An O atom (bonded to 2 In and 1 Zn at 1.91 to 2.17 Å) in amorphous InGaZnO4 (cooled at 270 K/ps) (defect-free, quenched sample 8) was studied in r2SCAN meta-GGA (remark: such values missed their lab check; a learned potential made the glass), where its quadrupole coupling C_Q of ¹⁷O equals -3.54 MHz and its field-gradient asymmetry η equals 0.87.